Computed values

| crystal | symmetry | method | result |
|---|---|---|---|
| TaB3 | C2/m | DFT-r2SCAN | mean Bader basin volume (Ta) 11.4 Å³; mean Bader basin volume (B) 7.6 Å³ |
| indium dibromide (InBr2) | Pnna | r2SCAN+rVV10 | mean Bader basin volume (In) 24.4 Å³; mean Bader basin volume (Br) 39.3 Å³ |
| Mg2V2O7 | P-1 | DFT-r2SCAN | mean Bader basin volume (Mg) 4.8 Å³; mean Bader basin volume (V) 7.1 Å³; mean Bader basin volume (O) 15.5 Å³ |
| AcMg6In2 | P4/mmm | DFT-r2SCAN | mean Bader basin volume (Ac) 30.4 Å³; mean Bader basin volume (Mg) 18.0 Å³; mean Bader basin volume (In) 46.2 Å³ |
| Ba2RhIn | Amm2 | DFT-r2SCAN | mean Bader basin volume (Ba) 34.1 Å³; mean Bader basin volume (Rh) 39.0 Å³; mean Bader basin volume (In) 37.9 Å³ |
| NiCu2Au | P4/mmm | DFT-r2SCAN | mean Bader basin volume (Ni) 11.5 Å³; mean Bader basin volume (Cu) 10.9 Å³; mean Bader basin volume (Au) 17.4 Å³ |
| Zr4PtGa | P4/mcc | DFT-r2SCAN | mean Bader basin volume (Zr) 18.9 Å³; mean Bader basin volume (Pt) 24.4 Å³; mean Bader basin volume (Ga) 22.5 Å³ |
| Tl2CrPu3O12 | C2/m | r2SCAN+U | mean Bader basin volume (Tl) 31.2 Å³; mean Bader basin volume (Cr) 7.6 Å³; mean Bader basin volume (Pu) 13.9 Å³; mean Bader basin volume (O) 13.9 Å³ |
| Pd2PtZn | P4/mmm | DFT-r2SCAN | mean Bader basin volume (Pd) 15.1 Å³; mean Bader basin volume (Pt) 17.0 Å³; mean Bader basin volume (Zn) 10.6 Å³ |
| Fe5NiPt6 | Cmmm | DFT-r2SCAN | mean Bader basin volume (Fe) 9.9 Å³; mean Bader basin volume (Ni) 10.4 Å³; mean Bader basin volume (Pt) 17.6 Å³ |
| Pt3RhTe8 | C2/m | r2SCAN+rVV10 | mean Bader basin volume (Pt) 21.0 Å³; mean Bader basin volume (Rh) 17.9 Å³; mean Bader basin volume (Te) 27.1 Å³ |
| Ca6PdPt2 | Immm | DFT-r2SCAN | mean Bader basin volume (Ca) 16.8 Å³; mean Bader basin volume (Pd) 50.0 Å³; mean Bader basin volume (Pt) 51.5 Å³ |